Simulation summary

LAK run on Ge3C in P3m1 finished: N(E) within ~0.2 eV of E_F = 0.061 states/eV per atom
AM05 run on WP in Fm-3m, at 10 GPa finished: N(E) within ~0.2 eV of E_F = 0.998 states/eV per atom, H − H(WC-type) = 890.3 meV/atom
revPBE run on NbAu7 in Im-3m, on the lattice of FeAu7 finished: N(E) within ~0.2 eV of E_F = 1.422 states/eV per atom
DFT (PBE) run on ZrTiN2 in P-6m2 finished: N(E) within ~0.2 eV of E_F = 0.293 states/eV per atom
DFT (r2SCAN) run on TiV2 in Fd-3m finished: N(E) within ~0.2 eV of E_F = 2.712 states/eV per atom
DFT (PBE) run on NaY2ScS4 in C2/m, uniaxial strain ε = +3% along [010] (remark: doubtful: the average over energy may be far from the value at the Fermi level itself, and can even change the other way) finished: N(E) within ~0.2 eV of E_F = 0.361 states/eV per atom
DFT (r2SCAN) run on TiSSe, two-dimensional structure, using the MoSSe cell parameters finished: N(E) within ~0.2 eV of E_F = 0.310 states/eV per atom
DFT (r2SCAN) run on Li2PdAl in F-43m finished: N(E) within ~0.2 eV of E_F = 0.351 states/eV per atom, mean Fermi velocity ⟨v_F⟩ = 8.918 10⁵ m/s
DFT (LDA) run on Ta2Cl in C2/m finished: N(E) within ~0.2 eV of E_F = 0.669 states/eV per atom, mean Fermi velocity ⟨v_F⟩ = 4.093 10⁵ m/s
r2SCAN+SOC run on Pd5Ge2Si3 in C2/m (remark: doubtful: the average over energy may be far from the value at the Fermi level itself, and can even change the other way) finished: N(E) within ~0.2 eV of E_F = 0.306 states/eV per atom
DFT (PBEsol) run on Zr2SeS in Imm2, using the Ti2SeS cell parameters finished: N(E) within ~0.2 eV of E_F = 0.134 states/eV per atom
RPBE+D3 run on AgCuAl3 in Cm, uniaxial strain ε = +1.6% along [100] finished: N(E) within ~0.2 eV of E_F = 0.326 states/eV per atom
DFT (PBE) run on FeCl2, two-dimensional structure finished: N(E) within ~0.2 eV of E_F = 0.711 states/eV per atom, near-E_F spin polarization = -100 %, maximum spin magnetic moment on a single atom = 3.521 μB
DFT (r2SCAN) run on Sr2RuNbO6 in P4/mmm, at 1.5 GPa (remark: doubtful) finished: N(E) within ~0.2 eV of E_F = 0.144 states/eV per atom, near-E_F spin polarization = -89.27 %, maximum spin magnetic moment on a single atom = 0.611 μB
PW91 run on B2 BePd in Pm-3m finished: N(E) within ~0.2 eV of E_F = 0.402 states/eV per atom, mean Fermi velocity ⟨v_F⟩ = 5.708 10⁵ m/s
DFT (LDA) run on A15 V3Pb in Pm-3n finished: N(E) within ~0.2 eV of E_F = 1.474 states/eV per atom
PBEsol+SOC run on body-centered cubic Ta, +3% biaxial strain parallel to (110) finished: N(E) within ~0.2 eV of E_F = 1.509 states/eV per atom, mean Fermi velocity ⟨v_F⟩ = 5.331 10⁵ m/s
DFT (LDA) run on AuSbTe2 in P3m1 finished: N(E) within ~0.2 eV of E_F = 0.339 states/eV per atom
DFT (PBEsol) run on TiGeSi in F222, uniaxial strain ε = -1.5% along [001] finished: N(E) within ~0.2 eV of E_F = 0.355 states/eV per atom
r2SCAN+rVV10 run on ReSeTe in P-6m2 finished: N(E) within ~0.2 eV of E_F = 0.915 states/eV per atom
DFT (r2SCAN) run on IrPt in C2/m finished: N(E) within ~0.2 eV of E_F = 1.230 states/eV per atom, mean Fermi velocity ⟨v_F⟩ = 3.999 10⁵ m/s
MS2 run on BiSb in P6_3mc (remark: doubtful) finished: N(E) within ~0.2 eV of E_F = 0.350 states/eV per atom
WC run on hcp Li in P6_3/mmc finished: N(E) within ~0.2 eV of E_F = 0.492 states/eV per atom, mean Fermi velocity ⟨v_F⟩ = 7.914 10⁵ m/s
DFT (PBEsol) run on FeCoB2 in Pmc2_1, -3.6% (001) biaxial strain, out-of-plane dimension fixed finished: N(E) within ~0.2 eV of E_F = 0.558 states/eV per atom, near-E_F spin polarization = -53.31 %, maximum spin magnetic moment on a single atom = 0.951 μB, mean in-plane stress σ_∥ (positive = tensile) = -32.91 GPa